Computed values

Calculations on AlCu in P4/mmm (uniaxial [110] strain of -0.75%) with EAM (force field) (remark: doubtful: it relaxed to a cell whose proportions differ from the given one's by over 8%; without LO-TO splitting) yield a highest-frequency Γ mode without LO–TO splitting of 319 cm⁻¹.